Simulation summary

Q: What does LAK on r²SCAN geometries give for an H atom (of a hydroxyl; nearest O at 0.976 and 2.02 Å; its O has In at 2.20 Å (which has 4 O), Zn at 2.30 Å (5 O), In at 2.37 Å (6 O)) at interstitial H (charge -1; as a hydroxyl; nearest metals Ga at 2.7 Å, Zn at 2.7 Å, In at 2.8 Å, In at 3.0 Å and In at 3.2 Å) in amorphous InGaZnO_x (In/Ga/Zn molar ratio 10/1/1) (remark: such values missed their lab check, which had only other elements; a learned potential made the glass; it may ionize in a larger cell; metals trap two of the electrons, and in HSE06 such forms are almost never as stable as charge +1; includes a lasting rearrangement of the glass)?
A: The electric quadrupole coupling constant C_Q of the ²H nucleus is 0.265 MHz and the quadrupolar asymmetry is 0.02.

Q: What does r²SCAN + one-dimensional multiphonon theory with HSE06 coupling give for the H interstitial next to the H interstitial in β-trisilicon tetranitride (P63/m) (total spin moment of 1 μB in the -1 charge state and 0 μB in the -2 charge state, with a metastable structure in the -2 charge state) (remark: one charge is never the lowest (negative U); the pair isn't bound at some charges; from an extrapolated curve; other routes probably dominate; such values missed their lab check badly, and real capture can be far faster)?
A: The σp (direct multiphonon, 300 K, q = -2) is 1.9e-22 cm².

Q: What does r²SCAN+rVV10 on rev-vdW-DF2 geometries give for an ordered monolayer of the phosphonic acid C6H6F9O3P (R-PO(OH)2 → RPO3H* + H*, R = 1H,1H,2H,2H-perfluorohexyl, H* on a surface anion) on pristine m-HfO2(001) (2.53 molecules/nm², 2 per cell) (remark: this kind of calculation missed its lab check; such changes were mostly too negative; the surface may rebuild to a lower form; protons moved, so the layer isn't quite the equation's product; includes a rearrangement of the surface)?
A: The coating-induced vacuum level shift without band bending is -1.09 eV.

Q: What does LAK on r²SCAN geometries give for an O atom (bonded to 3 Ga; 2.73 Å from the defect) at interstitial H (charge -1; as a hydroxyl; nearest metals Ga at 2.4 Å, Ga at 2.4 Å, Ga at 2.6 Å, Ga at 2.6 Å and Ga at 2.6 Å) in amorphous form of Ga2O3 (remark: such values missed their lab check; a learned potential made the glass; metals trap two of the electrons; includes a lasting rearrangement of the glass)?
A: The C_Q(¹⁷O) is 5.22 MHz.

Task: estimate the hybrid DFT (HSE06) result for an adatom of Al on free-standing monolayer GeS (puckered) (remark: the same atoms are lower as another defect; such values missed their lab check).
Answer: donor level (+/0) above Ev 1.55 eV, donor ionization energy (+/0) 0.91 eV, ε(+1/0) vs. vacuum -4.04 eV, acceptor ionization energy (0/−) 1.64 eV, acceptor level (0/−) below Ec 0.82 eV and ε(0/-1) vs. vacuum -3.96 eV

Task: estimate the collision-limit rate theory on ωB97M-V//ωB97X-D3(BJ) result for the gas-phase ligand-exchange reaction TiH2F2 + BH3 → TiH3F + BH2F (remark: not checked against measurements; no saddle was found, and the real rate may be far lower; the pair may be trapped as a complex).
Answer: upper bound on log10 k_HPL at 100 °C (k in cm³/molecule/s) -20.1, upper bound on log10 k_HPL at 200 °C (k in cm³/molecule/s) -17.7, upper bound on log10 k_HPL at 300 °C (k in cm³/molecule/s) -16.1 and upper bound on log10 k_HPL at 400 °C (k in cm³/molecule/s) -15.0

Q: What does hybrid DFT (HSE06) give for an O vacancy with added 2 H near the interface of Al2O3 on GaN(0001) (2.7 Å into the amorphous Al2O3 from interface 1, the Ga face, (0001), of GaN against Al2O3) (remark: one site in one model; a metastable level; this method missed its lab check)?
A: The +1/0 CTL relative to the GaN VBM is 0.59 eV.

Q: What does rev-vdW-DF2//r²SCAN+rVV10 give for the ligand transfer F* + SnCl4 → Cl* + SnFCl3, which hands Cl to a top Sc atom (originally bonded to 5 F) on ScF3(100) at its fivefold site (1.62 nm² cell) (remark: not checked against measurements)?
A: The adsorption energy before reaction (negative if bound) is -1.17 eV and the energy of the separated products relative to the separated reactants is 0.46 eV.

Task: estimate the r²SCAN ΔSCF on r²SCAN+rVV10 geometries result for a C atom (in C2H5Zn; bonded to 3 H and C) of reacted ZnEt2 (split into C2H5Zn (on Ge) and C2H5 (on Si)) on p(2×2) asymmetric-dimer phase of clean Si0.5Ge0.5(100) (adsorbed at an areal density of 0.82/nm²) (remark: not checked against measurements; one random arrangement of the alloy; other products may be lower).
Answer: core-level C 1s binding-energy shift relative to C bonded to 3 H and C in gaseous ZnEt2 -0.93 eV, initial-state part of the C 1s shift (relative to C bonded to 3 H and C in gaseous ZnEt2) 0.89 eV and screening part of the C 1s XPS binding-energy shift relative to C bonded to 3 H and one C in gas-phase DEZ -1.82 eV

Task: estimate the LAK on r²SCAN geometries result for an O atom (bonded to 4 Zn at 1.91 to 2.08 Å) in a-GaZnO (Ga:Zn = 1:5) (quenched sample no. 5, free of defects) (remark: such values missed their lab check; a learned potential made the glass).
Answer: C_Q(¹⁷O) -2.14 MHz

Task: estimate the r²SCAN ΔSCF result for a Hf atom (bonded to 4 O at 2.02 to 2.22 Å and 1 Ti at 3.09 Å; 1.8 Å from the defect's centre; 2.5 Å into the monoclinic HfO2(001) from the electrode's outer plane) at an O vacancy (0.9 Å outside the electrode's outer plane) in a stack of TiN(111)/m-HfO2(001)/TiN(111) stack (remark: atoms' shifts narrowly missed their lab check; one small model of the interface; without the defect, a final state screened by an electron from the metal, up to 1 eV under the poorly screened one; the frozen core made Hf's shifts 21% too large in test molecules).
Answer: EB(Hf 4f, with defect) − EB(Hf 4f, same atom without defect) 0.00 eV

Task: estimate the HSE06 on r²SCAN geometries result for an O atom (bonded to 3 In and 1 Ga; 2.27 Å from the defect) at an O vacancy holding one H (charge -1; as H on metal; the missing O was bonded to 3 In and 1 Ga; nearest metals Ga at 1.8 Å, In at 2.2 Å, In at 2.4 Å, In at 2.7 Å and Ga at 2.8 Å) in a-InGaO (In:Ga = 1:2) (remark: such values missed their lab check; a learned potential made the glass; metals trap two of the electrons, and in HSE06 such forms are almost never as stable as charge +1; includes a lasting rearrangement of the glass).
Answer: C_Q(¹⁷O) 2.75 MHz

Task: estimate the r²SCAN on r²SCAN+rVV10 geometries result for a C atom (in a molecule with no bond to the surface; bonded to 3 H and C; one of 6 alike) of intact adsorbed W(NtBu)2(NMe2)2 on surface-hydroxylated (0001) α-Al2O3 (areal density of bridging OH = 15.3 nm⁻²) (adsorbed at an areal density of 0.73/nm²).
Answer: Bader atomic charge q(C) in the electronic ground state -0.02 e, atoms-in-molecules (AIM) charge on C with the core vacancy present and its charge counted -1.08 e, Bader electrons gained by the adsorbate upon core-hole creation (overestimates the charge transfer) 0.06 and max–min spread in initial-state C 1s chemical shifts among like atoms 0.17 eV

Task: estimate the rev-vdW-DF2//r²SCAN+rVV10 result for the reaction O-H* + Fe(acac)3 → O-Fe(acac)2* + Hacac (first ligand exchange) on low-cristobalite SiO2(101) with 4.9 single silanol groups per square nanometre (in-plane supercell area 1.63 nm²) (remark: not checked against measurements).
Answer: adsorption energy before reaction (negative if bound) -1.21 eV, reaction energy with both reactants and products at infinite separation -0.59 eV, E(separated products, best site found) − E(separated reactants) -0.77 eV, pre-desorption reaction energy, from separated reactants to adsorbed products -1.11 eV and desorption energy of the gaseous product 0.51 eV

Task: estimate the PBEsol on HSE06 geometries result for a substitutional P impurity at the Si site next to the H interstitial in 3C-carborundum (F-43m) (3C polytype, charge +1, spin 1/2, about C3v symmetry, nucleus: P with 1 H at 1.72 Å and 3 C at 1.77 Å, part of the defect and with the most spin) (remark: this charge is never the stable one).
Answer: atomic spin population (Voronoi partitioning) 0.284 electrons

Q: What does transition-state theory on RPBE//r²SCAN+rVV10 give for the reaction CBr4(g) → CBr3* + Br* (dissociative adsorption) at two atoms of one trimer (bare As and bare As) on clean (2×2)-reconstructed GaAs(111)B surface (in-plane supercell area 1.66 nm²) (remark: r2SCAN+rVV10 missed its lab check on barriers; a structure isn't fully relaxed; the path was followed in a higher electronic state)?
A: The log10 r (r in s⁻¹ per free site), from the gas phase at 1 Torr and 400 °C is -11.6, the log10 r (r in s⁻¹ per free site), from the gas phase at 1 Torr and 550 °C is -9.1 and the log10 r (r in s⁻¹ per free site), from the gas phase at 1 Torr and 700 °C is -7.3.

Task: estimate the PBEsol on r²SCAN geometries result for Sb migration by the vacancy mechanism in TiN (Fm-3m) (on N's site, paired with a vacancy of N, rich limits set by the pure elements or spontaneous vacancies, ignoring other compounds) (remark: the same calculation in r2SCAN missed its lab check; diffusion in real samples may be far faster).
Answer: activation energy of diffusion with equilibrium vacancies, Ti-rich 2.84 eV and activation energy of diffusion with equilibrium vacancies, N-rich 5.38 eV

Q: What does DFT (r2SCAN) give for interstitial oxygen in amorphous indium gallium zinc oxide (In:Ga:Zn = 4:1:1) (site hosting a peroxo group at defect charge 0, one O bound to two In (2.15, 2.37 Å) and the other to three In (2.15, 2.28, 2.38 Å)) (remark: a learned potential made the glass; not checked against measurements, and a related check on crystals missed; a single hole may be bound too weakly; one site in one model; includes a lasting rearrangement of the glass)?
A: The acceptor level (0/−) below Ec is 0.52 eV, the acceptor ionization energy (0/−) is 0.61 eV and the double acceptor level (−/2−) above Ev is 0.41 eV.

Task: estimate the DFT (r2SCAN) result for an O atom (bonded to 1 In and 2 Ga; 1.70 Å from the defect) at interstitial H (charge +1; as a hydroxyl; nearest metals Ga at 2.4 Å, In at 2.6 Å, Ga at 2.7 Å, Ga at 2.9 Å and Ga at 3.0 Å) in a-InGaO (In:Ga = 1:5) (remark: such values missed their lab check; a learned potential made the glass).
Answer: C_Q(¹⁷O) -3.59 MHz and quadrupolar asymmetry 0.53

Task: estimate the ωB97X-D3(BJ) result for the TS of the protolysis PtClF(CO)2(g) + HF(g) → PtF2(CO)2(g) + HCl(g) (singlet reaction channel).
Answer: absolute value of the imaginary frequency 312 cm⁻¹ and overall charge on the first reactant's atoms by Hirshfeld (stockholder) partitioning 0.09 e

Task: estimate the HSE06 on r²SCAN geometries result for an O atom (bonded to 2 In and 1 Zn; 2.96 Å from the defect) at an O vacancy (charge 0; the missing O was bonded to 2 In, 1 Ga and 1 Zn; nearest metals Zn at 1.5 Å, Ga at 1.6 Å, In at 2.7 Å, In at 2.7 Å and Zn at 3.2 Å) in amorphous InGaZnO_x (In/Ga/Zn molar ratio 2/1/2) (remark: such values missed their lab check; a learned potential made the glass).
Answer: C_Q(¹⁷O) 6.19 MHz

Task: estimate the DFT (r2SCAN) result for an O atom (bonded to 1 In and 2 Ga; 2.74 Å from the defect) at an O vacancy (charge 0; the missing O was bonded to 2 In and 2 Ga; nearest metals Ga at 1.7 Å, Ga at 1.8 Å, In at 2.0 Å, In at 2.4 Å and In at 3.5 Å) in amorphous InGaZnO_x (In/Ga/Zn molar ratio 3/2/1) (remark: not checked against measurements; a learned potential made the glass; includes a lasting rearrangement of the glass; with the core hole its sign may differ).
Answer: initial-state oxygen 1s core-electron binding energy minus its mean value in the film without defects -0.01 eV and defect-induced initial-state shift in the O 1s binding energy of the same atom 0.04 eV

Task: estimate the DFT (r2SCAN) result for an atom of copper in place of silicon at the coincidence boundary between Si-terminated (111) CoSi2 and N-terminated (0001) TaN of the WC structure type (0.86 nm² of interface per solute atom, surface cell ratio 7:12, relative rotation 10.9°, residual TaN strain -2.2% / -2.2%) (remark: not checked against measurements; an idealized interface, with no sites tried inside the TaN; a lower structure may exist; the clean interface may be only metastable; the conductor would break within itself first; the fracture surfaces are metastable).
Answer: free-surface segregation energy (substitutional, bulk CoSi2 reference, solute on the CoSi2 fracture face, negative = binding) -0.25 eV

Task: estimate the TASK result for interstitial-type O defect near the interface of a monoclinic HfO2(001) layer on non-crystalline SiO2 (6.3 Å into the monoclinic HfO2 from interface 1, bonded to 3 Hf + 1 O at charge +2, bonded to 3 Hf at charge -2) (remark: one site in one model; the defect moves or rebonds away from this site; its depth differs with its charge; the same calculation in HSE06 missed its lab check).
Answer: ε(0/-2) − E_VBM (monoclinic HfO2) 1.56 eV